DFT results

compound	symmetry	theory	calculated band gap [eV]
TiCoGe	Pnma	r2SCAN	0.00